When Sr2Au6Ga3 in R-3c (r2SCAN structure) is calculated with r2SCAN+SOC + Boltzmann transport with a constant mean free path (remark: the same calculation in r2SCAN missed its lab check), the ordinary Hall effect (OHE) coefficient in a weak a-axis magnetic field at 295 K (negative for electrons) is -12.4 ×10⁻¹⁰ m³/C, the low-field ordinary R_H (295 K, H ∥ c) is -2.41 ×10⁻¹⁰ m³/C and the ordinary ⟨R_H⟩ (295 K, B → 0, orientation average) is -9.09 ×10⁻¹⁰ m³/C.

When La2Zn3Ge6 in Cmcm (r2SCAN structure, axes c < a < b) is calculated with HSE06 + Boltzmann transport with a constant mean free path (remark: the same calculation in r2SCAN missed its lab check; so anisotropic that a polycrystal's value can lie far from the mean), the ordinary Hall effect (OHE) coefficient in a weak a-axis magnetic field at 295 K (negative for electrons) is -25.1 ×10⁻¹⁰ m³/C, the ordinary R_H (B ∥ b, B → 0, 295 K) is 13.9 ×10⁻¹⁰ m³/C, the low-field ordinary R_H (295 K, H ∥ c) is -21.2 ×10⁻¹⁰ m³/C and the ordinary ⟨R_H⟩ (295 K, B → 0, orientation average) is -10.8 ×10⁻¹⁰ m³/C.

When CaGa2Al2 in I4/mmm (r2SCAN structure) is calculated with LAK + Boltzmann transport with a constant relaxation time (remark: the same calculation in r2SCAN missed its lab check on Hall coefficients for a constant mean free path; the mean Hall coefficient's sign depends on the scattering that is assumed; so anisotropic that a polycrystal's value can lie far from the mean), the ordinary Hall effect (OHE) coefficient in a weak a-axis magnetic field at 295 K (negative for electrons) is 2.87 ×10⁻¹⁰ m³/C, the low-field ordinary R_H (295 K, H ∥ c) is -1.89 ×10⁻¹⁰ m³/C and the ordinary ⟨R_H⟩ (295 K, B → 0, orientation average) is 1.29 ×10⁻¹⁰ m³/C.

We ran LAK + Boltzmann transport with a constant mean free path on La3HfSb5 in P63/mcm (r2SCAN structure) (remark: the same calculation in r2SCAN missed its lab check; without dispersion, so weakly bound layers or chains may lie too far apart; may not be converged; so anisotropic that a polycrystal's value can lie far from the mean) and found that its ordinary Hall effect (OHE) coefficient in a weak a-axis magnetic field at 295 K (negative for electrons) is 14.8 ×10⁻¹⁰ m³/C, its low-field ordinary R_H (295 K, H ∥ c) is -4.12 ×10⁻¹⁰ m³/C and its ordinary ⟨R_H⟩ (295 K, B → 0, orientation average) is 8.48 ×10⁻¹⁰ m³/C.

We ran PBEsol + Boltzmann transport with a constant mean free path on Mg2Tl in P-62m (r2SCAN structure) (remark: the same calculation in r2SCAN missed its lab check; a component's sign depends on the scattering that is assumed) and found that its ordinary Hall effect (OHE) coefficient in a weak a-axis magnetic field at 295 K (negative for electrons) is 1.63 ×10⁻¹⁰ m³/C, its low-field ordinary R_H (295 K, H ∥ c) is -0.869 ×10⁻¹⁰ m³/C and its ordinary ⟨R_H⟩ (295 K, B → 0, orientation average) is 0.795 ×10⁻¹⁰ m³/C.

We ran LAK + Boltzmann transport with a constant relaxation time on Mg in I4/mmm (r2SCAN structure) (remark: the same calculation in r2SCAN missed its lab check on Hall coefficients for a constant mean free path; in the main functional it relaxed into a higher symmetry; the lattice has imaginary phonons at 295 K in one or more functionals) and found that its ordinary Hall effect (OHE) coefficient in a weak a-axis magnetic field at 295 K (negative for electrons) is -0.487 ×10⁻¹⁰ m³/C, its low-field ordinary R_H (295 K, H ∥ c) is -0.488 ×10⁻¹⁰ m³/C and its ordinary ⟨R_H⟩ (295 K, B → 0, orientation average) is -0.487 ×10⁻¹⁰ m³/C.

We ran r2SCAN+SOC + Boltzmann transport with a constant relaxation time on Nb3Te4 in P63/m (r2SCAN structure) (remark: the same calculation in r2SCAN missed its lab check on Hall coefficients for a constant mean free path; without dispersion, so weakly bound layers or chains may lie too far apart; a component's sign depends on the scattering that is assumed; so anisotropic that a polycrystal's value can lie far from the mean; numerically unsure, as it hardly conducts in one direction) and found that its ordinary Hall effect (OHE) coefficient in a weak a-axis magnetic field at 295 K (negative for electrons) is -5.26 ×10⁻¹⁰ m³/C, its low-field ordinary R_H (295 K, H ∥ c) is 116 ×10⁻¹⁰ m³/C and its ordinary ⟨R_H⟩ (295 K, B → 0, orientation average) is 35.3 ×10⁻¹⁰ m³/C.

When ScRh3B in Pm-3m (r2SCAN structure) is calculated with LAK + Boltzmann transport with a constant relaxation time (remark: the same calculation in r2SCAN missed its lab check on Hall coefficients for a constant mean free path), the weak-field ordinary Hall coefficient at 295 K is 2.56 ×10⁻¹⁰ m³/C.

We ran PBEsol + Boltzmann transport with a constant relaxation time on V3S in I-42m (r2SCAN structure) (remark: the same calculation in r2SCAN missed its lab check on Hall coefficients for a constant mean free path) and found that its ordinary Hall effect (OHE) coefficient in a weak a-axis magnetic field at 295 K (negative for electrons) is -0.717 ×10⁻¹⁰ m³/C, its low-field ordinary R_H (295 K, H ∥ c) is -10.1 ×10⁻¹⁰ m³/C and its ordinary ⟨R_H⟩ (295 K, B → 0, orientation average) is -3.83 ×10⁻¹⁰ m³/C.

When krutaite (copper diselenide) (r2SCAN structure) is calculated with r2SCAN + Boltzmann transport with a constant relaxation time (remark: this method missed its lab check on Hall coefficients for a constant mean free path), the weak-field ordinary Hall coefficient at 295 K is 3.44 ×10⁻¹⁰ m³/C.

We ran LAK + Boltzmann transport with a constant mean free path on Rh3Te4 in C2/m (r2SCAN structure, axes b < c < a) (remark: the same calculation in r2SCAN missed its lab check; a component's sign depends on the scattering that is assumed) and found that its ordinary ⟨R_H⟩ (295 K, B → 0, orientation average) is 3.43 ×10⁻¹⁰ m³/C.

We ran r2SCAN+SOC + Boltzmann transport with a constant relaxation time on LiPtIn2 in Fm-3m (r2SCAN structure) (remark: the same calculation in r2SCAN missed its lab check on Hall coefficients for a constant mean free path) and found that its weak-field ordinary Hall coefficient at 295 K is 2.10 ×10⁻¹⁰ m³/C.

We ran HSE06 + Boltzmann transport with a constant relaxation time on Cu3Au-type ScPt3 (r2SCAN structure) (remark: the same calculation in r2SCAN missed its lab check on Hall coefficients for a constant mean free path) and found that its weak-field ordinary Hall coefficient at 295 K is 2.34 ×10⁻¹⁰ m³/C.

We ran HSE06 + Boltzmann transport with a constant mean free path on hafnium dodecaboride in Fm-3m (r2SCAN structure) (remark: the same calculation in r2SCAN missed its lab check) and found that its weak-field ordinary Hall coefficient at 295 K is -2.28 ×10⁻¹⁰ m³/C.

We ran r2SCAN+SOC + Boltzmann transport with a constant relaxation time on Li2PdGa in F-43m (r2SCAN structure) (remark: the same calculation in r2SCAN missed its lab check on Hall coefficients for a constant mean free path; the mean Hall coefficient's sign depends on the scattering that is assumed) and found that its weak-field ordinary Hall coefficient at 295 K is 0.546 ×10⁻¹⁰ m³/C.

We ran r2SCAN+SOC + Boltzmann transport with a constant relaxation time on Lu4C7 in P21/c (r2SCAN structure, axes a < c < b) (remark: the same calculation in r2SCAN missed its lab check on Hall coefficients for a constant mean free path; its Fermi surface is small, so slight doping could change this greatly; it has a gap, or nearly one, in some functional, so may be no metal; the mean Hall coefficient's sign depends on the scattering that is assumed; so anisotropic that a polycrystal's value can lie far from the mean) and found that its ordinary ⟨R_H⟩ (295 K, B → 0, orientation average) is -44.6 ×10⁻¹⁰ m³/C.

We ran r2SCAN + Boltzmann transport with a constant relaxation time on Hf4CuSi4 in C2/m (r2SCAN structure, axes b < c < a) (remark: this method missed its lab check on Hall coefficients for a constant mean free path) and found that its ordinary ⟨R_H⟩ (295 K, B → 0, orientation average) is 8.13 ×10⁻¹⁰ m³/C.

When tetragonal yttrium dicarbide is calculated with r2SCAN + Boltzmann transport with electron-phonon scattering (remark: this method missed its lab check on Hall coefficients for a constant mean free path), the ordinary Hall effect (OHE) coefficient in a weak a-axis magnetic field at 295 K (negative for electrons) is -2.40 ×10⁻¹⁰ m³/C, the low-field ordinary R_H (295 K, H ∥ c) is -2.20 ×10⁻¹⁰ m³/C, the ordinary ⟨R_H⟩ (295 K, B → 0, orientation average) is -2.34 ×10⁻¹⁰ m³/C and the phonon-limited μ_H at 295 K (from directional averages) is 17 cm² V⁻¹ s⁻¹.

We ran r2SCAN+SOC + Boltzmann transport with a constant mean free path on BaCu in P63/mmc (r2SCAN structure) (remark: the same calculation in r2SCAN missed its lab check; without dispersion, so weakly bound layers or chains may lie too far apart; a component's sign depends on the scattering that is assumed) and found that its ordinary Hall effect (OHE) coefficient in a weak a-axis magnetic field at 295 K (negative for electrons) is -6.12 ×10⁻¹⁰ m³/C, its low-field ordinary R_H (295 K, H ∥ c) is -4.97 ×10⁻¹⁰ m³/C and its ordinary ⟨R_H⟩ (295 K, B → 0, orientation average) is -5.74 ×10⁻¹⁰ m³/C.

When La2Rh2Cd in P4/mbm (r2SCAN structure) is calculated with r2SCAN+SOC + Boltzmann transport with a constant mean free path (remark: the same calculation in r2SCAN missed its lab check), the ordinary Hall effect (OHE) coefficient in a weak a-axis magnetic field at 295 K (negative for electrons) is -2.14 ×10⁻¹⁰ m³/C, the low-field ordinary R_H (295 K, H ∥ c) is -4.52 ×10⁻¹⁰ m³/C and the ordinary ⟨R_H⟩ (295 K, B → 0, orientation average) is -2.93 ×10⁻¹⁰ m³/C.

When B20 PdGa (r2SCAN structure) is calculated with HSE06 + Boltzmann transport with a constant relaxation time (remark: the same calculation in r2SCAN missed its lab check on Hall coefficients for a constant mean free path), the weak-field ordinary Hall coefficient at 295 K is 2.90 ×10⁻¹⁰ m³/C.

We ran PBEsol + Boltzmann transport with a constant relaxation time on ScNi4As2 in P42/mnm (r2SCAN structure) (remark: the same calculation in r2SCAN missed its lab check on Hall coefficients for a constant mean free path; the mean Hall coefficient's sign depends on the scattering that is assumed; so anisotropic that a polycrystal's value can lie far from the mean) and found that its ordinary Hall effect (OHE) coefficient in a weak a-axis magnetic field at 295 K (negative for electrons) is 0.860 ×10⁻¹⁰ m³/C, its low-field ordinary R_H (295 K, H ∥ c) is 4.95 ×10⁻¹⁰ m³/C and its ordinary ⟨R_H⟩ (295 K, B → 0, orientation average) is 2.22 ×10⁻¹⁰ m³/C.

We ran r2SCAN+SOC + Boltzmann transport with a constant relaxation time on δ-ZrH2 in Fm-3m (r2SCAN structure) (remark: the same calculation in r2SCAN missed its lab check on Hall coefficients for a constant mean free path; the lattice has imaginary phonons at 295 K in one or more functionals) and found that its weak-field ordinary Hall coefficient at 295 K is -1.36 ×10⁻¹⁰ m³/C.

When Y2CdGe2 in P4/mbm (r2SCAN structure) is calculated with PBEsol + Boltzmann transport with a constant mean free path (remark: the same calculation in r2SCAN missed its lab check; a component's sign depends on the scattering that is assumed), the ordinary Hall effect (OHE) coefficient in a weak a-axis magnetic field at 295 K (negative for electrons) is -3.26 ×10⁻¹⁰ m³/C, the low-field ordinary R_H (295 K, H ∥ c) is 17.8 ×10⁻¹⁰ m³/C and the ordinary ⟨R_H⟩ (295 K, B → 0, orientation average) is 3.77 ×10⁻¹⁰ m³/C.

When antiperovskite La3AlN in Pm-3m (r2SCAN structure) is calculated with LAK + Boltzmann transport with a constant mean free path (remark: the same calculation in r2SCAN missed its lab check; without dispersion, so weakly bound layers or chains may lie too far apart), the weak-field ordinary Hall coefficient at 295 K is -4.72 ×10⁻¹⁰ m³/C.

We ran HSE06 + Boltzmann transport with a constant relaxation time on CaAu2Ge2 in I4/mmm (r2SCAN structure) (remark: the same calculation in r2SCAN missed its lab check on Hall coefficients for a constant mean free path) and found that its ordinary Hall effect (OHE) coefficient in a weak a-axis magnetic field at 295 K (negative for electrons) is 0.964 ×10⁻¹⁰ m³/C, its low-field ordinary R_H (295 K, H ∥ c) is -0.406 ×10⁻¹⁰ m³/C and its ordinary ⟨R_H⟩ (295 K, B → 0, orientation average) is 0.507 ×10⁻¹⁰ m³/C.

When Ag3Sb in Pmmn (r2SCAN structure, axes a < c < b) is calculated with HSE06 + Boltzmann transport with a constant mean free path (remark: the same calculation in r2SCAN missed its lab check; a component's sign depends on the scattering that is assumed), the ordinary Hall effect (OHE) coefficient in a weak a-axis magnetic field at 295 K (negative for electrons) is -26.4 ×10⁻¹⁰ m³/C, the ordinary R_H (B ∥ b, B → 0, 295 K) is 8.11 ×10⁻¹⁰ m³/C, the low-field ordinary R_H (295 K, H ∥ c) is 2.40 ×10⁻¹⁰ m³/C and the ordinary ⟨R_H⟩ (295 K, B → 0, orientation average) is -5.30 ×10⁻¹⁰ m³/C.

When SrHgSn in P63mc (r2SCAN structure) is calculated with PBEsol + Boltzmann transport with a constant mean free path (remark: the same calculation in r2SCAN missed its lab check), the ordinary Hall effect (OHE) coefficient in a weak a-axis magnetic field at 295 K (negative for electrons) is -50.6 ×10⁻¹⁰ m³/C, the low-field ordinary R_H (295 K, H ∥ c) is -50.1 ×10⁻¹⁰ m³/C and the ordinary ⟨R_H⟩ (295 K, B → 0, orientation average) is -50.4 ×10⁻¹⁰ m³/C.

When Pt5CdP in P4/mmm (r2SCAN structure) is calculated with HSE06 + Boltzmann transport with a constant mean free path (remark: the same calculation in r2SCAN missed its lab check; a component's sign depends on the scattering that is assumed), the ordinary Hall effect (OHE) coefficient in a weak a-axis magnetic field at 295 K (negative for electrons) is 4.47 ×10⁻¹⁰ m³/C, the low-field ordinary R_H (295 K, H ∥ c) is 2.46 ×10⁻¹⁰ m³/C and the ordinary ⟨R_H⟩ (295 K, B → 0, orientation average) is 3.80 ×10⁻¹⁰ m³/C.

We ran LAK + Boltzmann transport with a constant mean free path on α-gold monoselenide (r2SCAN structure, axes b < c < a) (remark: the same calculation in r2SCAN missed its lab check; without dispersion, so weakly bound layers or chains may lie too far apart; its Fermi surface is small, so slight doping could change this greatly; a component's sign depends on the scattering that is assumed; so anisotropic that a polycrystal's value can lie far from the mean; numerically unsure, as it hardly conducts in one direction) and found that its ordinary ⟨R_H⟩ (295 K, B → 0, orientation average) is 4.19 ×10⁻¹⁰ m³/C.

When Mg2Cu in Fddd (r2SCAN structure, axes a < b < c) is calculated with r2SCAN + Boltzmann transport with a constant mean free path (remark: this method missed its lab check; the bands' parts of the mean Hall coefficient nearly cancel, so unequal scattering could change even its sign), the ordinary Hall effect (OHE) coefficient in a weak a-axis magnetic field at 295 K (negative for electrons) is 1.48 ×10⁻¹⁰ m³/C, the ordinary R_H (B ∥ b, B → 0, 295 K) is 1.32 ×10⁻¹⁰ m³/C, the low-field ordinary R_H (295 K, H ∥ c) is -3.72 ×10⁻¹⁰ m³/C and the ordinary ⟨R_H⟩ (295 K, B → 0, orientation average) is -0.303 ×10⁻¹⁰ m³/C.

When fluorite-type platinum dialuminide (r2SCAN structure) is calculated with LAK + Boltzmann transport with a constant mean free path (remark: the same calculation in r2SCAN missed its lab check), the weak-field ordinary Hall coefficient at 295 K is 0.517 ×10⁻¹⁰ m³/C.